{"formula": "ZrMoN2", "sg": "P-6m2", "case": "(11-20) surface, 4.5 Å film", "xc": "PBEsol", "electronic DOS in a window of about ±0.2 eV centered on the Fermi energy [states/eV per atom]": 0.629}
{"formula": "YZrCl2", "sg": "R3m", "case": "sheet, 1 layer", "xc": "PBE+D3(BJ)", "electronic DOS in a window of about ±0.2 eV centered on the Fermi energy [states/eV per atom]": 0.919}
{"formula": "Al2Cu intermetallic", "case": "thin film exposing the (101) face, ca. 10 Å thick, outermost copper exchanged for platinum", "xc": "PW91", "remark": "doubtful", "electronic DOS in a window of about ±0.2 eV centered on the Fermi energy [states/eV per atom]": 0.359}
{"formula": "B2 ScRu", "sg": "Pm-3m", "case": "(110) surface, 18.2 Å film", "xc": "optB86b-vdW", "electronic DOS in a window of about ±0.2 eV centered on the Fermi energy [states/eV per atom]": 0.952}
{"formula": "hafnium titanium selenide Hf2TiSe6", "sg": "R-3", "case": "2D sheet, 2L", "xc": "PW91", "remark": "doubtful", "electronic DOS in a window of about ±0.2 eV centered on the Fermi energy [states/eV per atom]": 0.106}
{"formula": "titanium cobalt silicide TiCoSi", "sg": "Pnma", "case": "(010) surface, 5.5 Å slab", "xc": "PBEsol", "electronic DOS in a window of about ±0.2 eV centered on the Fermi energy [states/eV per atom]": 0.758}
{"formula": "NbN", "case": "(10-10) film, about 8 Å thick", "xc": "PW91", "electronic DOS in a window of about ±0.2 eV centered on the Fermi energy [states/eV per atom]": 0.469}
{"formula": "(100)-oriented molybdenum diphosphide surface", "sg": "C2/m", "case": "3.7 Å slab", "xc": "PBE", "electronic DOS in a window of about ±0.2 eV centered on the Fermi energy [states/eV per atom]": 0.655}
{"formula": "tantalum molybdenum nitride TaMoN", "sg": "P4/nmm", "case": "(100) surface, 7.7 Å slab", "xc": "PBEsol", "electronic DOS in a window of about ±0.2 eV centered on the Fermi energy [states/eV per atom]": 0.683}
{"formula": "Cu", "sg": "Fm-3m", "case": "(001) surface, 9.1 Å film", "xc": "r2SCAN", "electronic DOS in a window of about ±0.2 eV centered on the Fermi energy [states/eV per atom]": 0.266}
{"formula": "tantalum vanadium carbide Ta2VC3", "sg": "Immm", "case": "(001) surface, 9.1 Å slab", "xc": "PBE", "electronic DOS in a window of about ±0.2 eV centered on the Fermi energy [states/eV per atom]": 0.557}
{"formula": "TaAg3 intermetallic", "sg": "Pm-3m", "xc": "PBEsol", "electronic DOS in a window of about ±0.2 eV centered on the Fermi energy [states/eV per atom]": 1.871}
{"formula": "(100)-oriented γ-TiCu surface", "case": "7.8 Å slab", "xc": "PBE", "electronic DOS in a window of about ±0.2 eV centered on the Fermi energy [states/eV per atom]": 0.991}
{"formula": "Li9Al4 intermetallic", "sg": "P-1", "case": "(110) surface, 8.7 Å slab", "xc": "PBEsol", "electronic DOS in a window of about ±0.2 eV centered on the Fermi energy [states/eV per atom]": 0.438}
{"formula": "Ta2WMo2 intermetallic", "sg": "C2/m", "case": "(100) surface, 19.4 Å slab", "xc": "AM05", "electronic DOS in a window of about ±0.2 eV centered on the Fermi energy [states/eV per atom]": 0.582}
{"formula": "(11-20)-oriented WC-type molybdenum mononitride surface", "case": "7.2 Å slab", "xc": "r2SCAN", "electronic DOS in a window of about ±0.2 eV centered on the Fermi energy [states/eV per atom]": 0.596}
{"formula": "AgCu2Sn intermetallic", "sg": "P21/m", "case": "(010) surface, 8.7 Å slab", "xc": "r2SCAN", "electronic DOS in a window of about ±0.2 eV centered on the Fermi energy [states/eV per atom]": 0.290}
{"formula": "CrO2", "case": "(001) film, about 7 Å thick, with Se for the outermost O", "xc": "PBE", "electronic DOS in a window of about ±0.2 eV centered on the Fermi energy [states/eV per atom]": 0.564, "spin polarization ratio near the Fermi energy [%]": 71.75, "maximum spin magnetic moment on a single atom [Bohr magnetons]": 2.719}
{"formula": "(100)-oriented zirconium cobalt hydride surface", "sg": "Cmcm", "case": "3.5 Å slab", "xc": "PBE", "electronic DOS in a window of about ±0.2 eV centered on the Fermi energy [states/eV per atom]": 0.381, "spin polarization ratio near the Fermi energy [%]": -6.52, "maximum spin magnetic moment on a single atom [Bohr magnetons]": 1.161}
{"formula": "indium lithium oxide InLiO", "sg": "P4/mmm", "case": "(110) surface, 10.7 Å slab", "xc": "PBE", "electronic DOS in a window of about ±0.2 eV centered on the Fermi energy [states/eV per atom]": 0.175}
{"formula": "tantalum niobium nitride TaNbN", "sg": "P3m1", "case": "(11-20) surface, 7.7 Å slab", "xc": "PBEsol", "electronic DOS in a window of about ±0.2 eV centered on the Fermi energy [states/eV per atom]": 0.623}
{"formula": "Ni2PAs", "sg": "P-6m2", "case": "(11-20) surface, 7.0 Å film", "xc": "LDA", "electronic DOS in a window of about ±0.2 eV centered on the Fermi energy [states/eV per atom]": 0.426}
{"formula": "(11-20)-oriented Y3Si2I surface", "sg": "P-3m1", "case": "8.3 Å slab", "xc": "PBEsol", "electronic DOS in a window of about ±0.2 eV centered on the Fermi energy [states/eV per atom]": 0.520}
{"formula": "(100)-oriented FeB-type hafnium monosilicide surface", "case": "17.0 Å slab", "xc": "LDA", "electronic DOS in a window of about ±0.2 eV centered on the Fermi energy [states/eV per atom]": 0.441}
{"formula": "(111)-oriented tungsten surface", "case": "6.4 Å slab", "xc": "PBEsol", "electronic DOS in a window of about ±0.2 eV centered on the Fermi energy [states/eV per atom]": 0.934}
{"formula": "MnFeNi2 intermetallic", "sg": "I-4m2", "case": "(100) surface, 3.5 Å slab", "xc": "LDA", "remark": "not the ground state", "electronic DOS in a window of about ±0.2 eV centered on the Fermi energy [states/eV per atom]": 1.378, "spin polarization ratio near the Fermi energy [%]": -63.45, "maximum spin magnetic moment on a single atom [Bohr magnetons]": 3.713}
{"formula": "hexagonal niobium disilicide", "xc": "revPBE", "electronic DOS in a window of about ±0.2 eV centered on the Fermi energy [states/eV per atom]": 0.390}
{"formula": "HfZrTiN3", "sg": "Imm2", "case": "(010) surface, 4.4 Å film", "xc": "PBEsol", "remark": "doubtful", "electronic DOS in a window of about ±0.2 eV centered on the Fermi energy [states/eV per atom]": 0.469}
{"formula": "γ-titanium aluminide", "xc": "LDA", "electronic DOS in a window of about ±0.2 eV centered on the Fermi energy [states/eV per atom]": 0.897, "Fermi velocity averaged over the Fermi surface [10⁵ m/s]": 3.702}
{"formula": "TiNb2CN2", "sg": "P-3m1", "xc": "PBE", "electronic DOS in a window of about ±0.2 eV centered on the Fermi energy [states/eV per atom]": 0.434}
{"formula": "Zr2TaC3", "sg": "P-3m1", "case": "(10-10) surface, 8.4 Å film", "xc": "r2SCAN", "electronic DOS in a window of about ±0.2 eV centered on the Fermi energy [states/eV per atom]": 0.319}
{"formula": "(11-20)-oriented TaGe2Sb surface", "sg": "R3m", "case": "7.3 Å slab", "xc": "r2SCAN", "electronic DOS in a window of about ±0.2 eV centered on the Fermi energy [states/eV per atom]": 0.361}